Computed values

HSE06 predicts that Pb3Zr2SnO9 (P3m1) (on the lattice of Pb3Zr2TiO9) has a mean distance to the nearest neighbour of 2.097 Å and a mean distance from the Sn site to its 6 nearest neighbours of 2.042 Å. SCAN0 gives Pb2Ti3O8 (C2/m) (biaxially strained by +1.5% in the (010) plane, cell otherwise fixed) a theoretical band gap of 4.03 eV. PET-OMat-S (machine-learned potential) predicts that MgNiPd2 (P4/mmm) has an energy of formation of -0.37 eV/atom. LDA gives Pt3Ni2Au (P4/mmm) a theoretical band gap of 0.00 eV. r2SCAN+SOC gives VTaC (P21/m) a theoretical band gap of 0.00 eV. HSE06 predicts that Sc3FeRh2 (P4/mmm) (remark: doubtful) has a volume of 16.9 Å³/atom. r2SCAN predicts that Pb2SnSTe2 (Imm2) has a lattice constant a of 4.433 Å, a lattice constant b of 6.316 Å, a lattice constant c of 13.52 Å, a density of 7.198 g/cm³, a mean distance to the nearest neighbour of 3.030 Å and a mean distance from Te to its 6 nearest neighbours of 3.229 Å. LDA predicts that Zr2Pt2GeSn (R3m) has a theoretical band gap of 1.05 eV. HSE06 predicts that FePt5 (Cmmm) has a volume of 14.9 Å³/atom. PBEsol predicts that Gd3GaO (Pm-3m) (uniaxial strain ε = -2.4% along [001]) (remark: not the ground state) has a volume of 20.5 Å³/atom. r2SCAN gives CaO2 (Immm) (-0.75% biaxial strain in the (100) plane) a lattice constant a of 4.034 Å, a lattice constant b of 4.154 Å, a lattice constant c of 4.546 Å, a density of 3.141 g/cm³, a mean distance to the nearest neighbour of 1.800 Å and a shortest distance from O to its first shell of neighbours of 1.503 Å. Experiment gives unstrained CaO2 (I4/mmm) a density of 3.23 g/cm³. r2SCAN gives Rh2In3Sn (Fmm2) (remark: doubtful) an energy of mixing from RhSn2 and RhIn2 in the I4/mcm structure of 2.498 meV/atom.